Computed values

formula, system, method, quadrupole coupling eQVzz/h of ¹⁴N [MHz], net spin on the atom (in its Voronoi cell) [electrons]
gallium nitride (GaN), "Mg–Zn defect pair (Mg_Ga–Zn_Ga), charge -1, spin 1/2, about C1 symmetry, nucleus: N with 3 Ga at 1.92 to 1.94 Å and 1 Zn at 2.01 Å, 3.15 Å from the atom with the most spin", r2SCAN on HSE06 geometries, 0.61, 0.133